DFT results

LAK predicts that RbCsSCl₆ (P4₂/mmc) (remark: doubtful: it includes the strain energy of another functional's geometry) has a total-energy difference E − E(ordered F-43m) of -1.124 meV per atom.